Computed values

Calculations on orthorhombic NaMg2TcN4 (Pmn2_1) with DFT (r2SCAN) yield an energy of formation of -0.64 eV/atom.